DFT results

ZrNiCuAl [F-43m] / r²SCAN / Bader partial charge averaged over Zr sites 1.49 e / Bader partial charge averaged over Ni sites -1.43 e / Bader partial charge averaged over Cu sites -1.04 e / Bader partial charge averaged over Al sites 0.98 e
SnBi$_4$S$_7$ [Cm], 119Sn nuclear gamma resonance (NGR) spectrum / r2SCAN+rVV10 / δ(Sn) relative to CaSnO$_3$ or SnO$_2$ 3.68 mm/s / Mössbauer quadrupole splitting of tin 0.20 mm/s / principal EFG component V$_{zz}$ at the Sn site -2.45 ×10²¹ V/m² / (V$_{xx}$ − V$_{yy}$)/V$_{zz}$ at the Sn site 0.11
TaW7 [Im-3m] / r²SCAN / modulus of rigidity 144 GPa / Young's modulus (Y) 375 GPa / Poisson's coefficient ν 0.30 / crystal density 18.9 g/cm^3 / bulk modulus B 309 GPa / Ranganathan–Ostoja-Starzewski anisotropy index 0.06
Zn2GaAl6 [C2/m] / r²SCAN / Im ε$_{inter}$ at ħω = 0.5 eV 246 / Im ε$_{inter}$ at ħω = 0.75 eV 145 / Im ε$_{inter}$ at ħω = 1 eV 93 / Im ε$_{inter}$ at ħω = 1.25 eV 61 / Im ε$_{inter}$ at ħω = 1.5 eV 46 / Im ε$_{inter}$ at ħω = 2 eV 19
Sn$_4$Cu$_2$TiZr [P4mm] / r²SCAN / CIE L* 79 / a* coordinate in CIELAB color space 1 / CIE b* 1 / metric chroma C*$_{ab}$ 1
CoNiMg$_{14}$O$_{16}$ [Pmmm] / r2SCAN+U / largest on-site spin moment (sphere-integrated) 2.57 μB
C$_{10}$H$_{12}$CdN$_2$O$_8$S$_2$ [P2$_1$/c] / HSE / calculated band gap E$_g$ 5.28 eV
Zn$_2$Ag$_4$Sr [I4/mmm] / r²SCAN / closest Zn–Zn contact distance 2.67 Å / closest Ag–Ag contact distance 2.77 Å / minimum Sr–Ag interatomic distance 3.06 Å
trirutile-type TiLi$_2$F$_6$ / r²SCAN / effective mass of holes in the a–b plane 3.8 m_e / hole effective mass along the c axis 5.1 m_e
PdCoZr$_4$ [P4/mcc] / r²SCAN / magnitude of C$_Q$(Co) 8.34 MHz / highest pure quadrupole resonance frequency of cobalt 1.79 MHz / principal EFG component V$_{zz}$ at the Pd site -8.14 ×10²¹ V/m² / (V$_{xx}$ − V$_{yy}$)/V$_{zz}$ at the Pd site 0.00 / magnitude of C$_Q$(Pd) 130 MHz / highest pure quadrupole resonance frequency of palladium 39.0 MHz
Sr2BiS4 [Pbam] / r2SCAN+rVV10 / Fermi-level density of states 0.53 per eV per atom
AlFeF$_6$ [R$\bar{3}$] / r2SCAN+U / calculated hydrostatic deformation potential of the lowest direct gap (dE/d ln V) 1.01 eV / logarithmic volume derivative of the magnetic moment 0.00 / bulk modulus B 29.1 GPa